First-principles data

A surface Zr atom (bonded to 6 O, and to C of the adsorbate; 1.4 Å below the adsorbate-free surface's top heavy atom) beside intact adsorbed Ru(EtCp)2 on bare monoclinic ZrO2(-111) (coverage 0.75 per nm²) was studied in r2SCAN on r2SCAN+rVV10 geometries, where its net Bader charge of the zirconium atom in the ground state equals 2.62 e and its Bader charge on Zr in the core-hole state, including the charge of the hole equals 2.63 e.